Formula, Space group, Method, Result
PbRh₆P₄, P6̄m2, PBE, formation enthalpy -0.58 eV per atom
InScBa₂O₅, P4/nmm, r2SCAN, formation enthalpy -2.85 eV per atom
CuK₂P(100) surface, Cmcm, r2SCAN+rVV10, depth of the valence band maximum below the vacuum level in semilocal DFT 1.56 eV; EA (semi-local DFT) 0.26 eV
Ge impurity in Al₁₅Ga₃₃N₄₈ strained by +1%, -, "VASP (PBEsol, Makov-Payne)", (+1/−1) charge transition level (CTL) depth -0.917 eV; photoionisation energy 0.531 eV